First-principles data

| formula | case | method | remark | effective charge per metal atom averaged over the polar displacement [e] |
|---|---|---|---|---|
| SnS-type monolayer of PbGeS2 (Ge and S above, Pb and S below) | relaxed from a polar start | DFT (PBEsol) | not checked against measurements | 4.4 |
| SnS-type monolayer of SnGeTe2 (Ge and Te above, Sn and Te below) | relaxed from a polar start | r²SCAN+rVV10 | not checked against measurements | 6.0 |